Task: estimate the DFT-r2SCAN result for CuGaO$_4$Si (No. 9) ((001) in-plane biaxial strain of +1%).
Answer: atomic volume 11.4 Å3/atom